Simulation summary

When Co₂Pd₃Ni₃ (space group Pmmm, No. 47) is calculated with PBEsol (remark: without LO-TO splitting), the ω_max(Γ) is 260 cm⁻¹. We ran PET-OMat-S+D3(BJ) (machine-learned potential) on P2S3 (space group Pnma) (remark: without LO-TO splitting) and found that its ω_max(Γ) is 521 cm⁻¹.